First-principles data

Crystal, Space group, Functional, Remark, Result
monoclinic As1 Bi2 S1 Sr6, P2₁/c, r²SCAN+rVV10, -, partial DOS of Sr 4d states at E_F per eV and Sr atom 0.33; partial DOS of Bi 6s states at E_F per eV and Bi atom 0.014; partial DOS of Bi 6p states at E_F per eV and Bi atom 0.095; partial DOS of As 4s states at E_F per eV and As atom 0.007; partial DOS of As 4p states at E_F per eV and As atom 0.037; partial DOS of S 3p states at E_F per eV and S atom 0.017
triclinic C₁₅H₈Cl₅NO, P-1, r²SCAN+rVV10, -, C–H nearest-neighbor distance 1.08 Å; C–N nearest-neighbor distance 1.15 Å; C–O nearest-neighbor distance 1.36 Å; first-neighbor distance r(C–C) 1.39 Å; C–Cl nearest-neighbor distance 1.71 Å
orthorhombic Ag3 Ca3 P1, Cmcm, HSE06, -, calculated bandgap energy 0.00 eV
Ba3As2S8, R-3m, r²SCAN+rVV10, -, EFG tensor eigenvalue V_zz for As -0.47 ×10²¹ V/m²; η_Q(As) 0.00; magnitude of e²qQ/h at the As site 3.56 MHz; highest nuclear quadrupole resonance frequency of arsenic 1.78 MHz
orthorhombic Cu2 Ga3 Pd1, Pmc2₁, r2SCAN, -, Cu–Ga nearest-neighbor distance 2.46 Å; Pd–Ga nearest-neighbor distance 2.59 Å
orthorhombic Ca4 Ni4 Sn3, Cmcm, r2SCAN, -, mean Bader basin volume V_Bader of Ca 15.2 Å3; mean Bader basin volume V_Bader of Ni 20.4 Å3; mean Bader basin volume V_Bader of Sn 33.2 Å3
tetragonal Co1 Fe1 P2 Zr1, I-4m2, r2SCAN, -, number of electrons in occupied 3p states per P atom 3.6; occupied P 3p band center relative to the Fermi level -5.66 eV
monoclinic Cl6 Cr1 Ti1 Tl1, C2/c, r²SCAN+U+rVV10, -, EFG tensor eigenvalue V_zz for Ti 7.20 ×10²¹ V/m²; η_Q(Ti) 0.24; magnitude of e²qQ/h at the Ti site 43.0 MHz; highest nuclear quadrupole resonance frequency of titanium 9.16 MHz
Y6Al2N, Fm-3m, r2SCAN, -, stiffness coefficient c11 112 GPa; stiffness coefficient c12 39.7 GPa; stiffness coefficient c44 51.3 GPa
CuMgP2O7, C2, r²SCAN+U, -, ΔH_f -2.38 eV atom⁻¹
Tb2Ru2O7, Fd-3m, r2SCAN, -, EFG tensor eigenvalue V_zz for Ru -15.9 ×10²¹ V/m²; η_Q(Ru) 0.04; magnitude of e²qQ/h at the Ru site 177 MHz; highest nuclear quadrupole resonance frequency of ruthenium 53.0 MHz
monoclinic Hf1 Ni1 P1 Zr1, P2₁/m, r2SCAN, "metallic, and in good metals electrons carry most of the heat", B/G ratio 1.70; speed of longitudinal sound waves 5.76 km s⁻¹; v_t 3.31 km s⁻¹; Debye sound velocity v_D 3.68 km s⁻¹; T_D 431 K; minimum lattice thermal conductivity 1.1 W m-1 K-1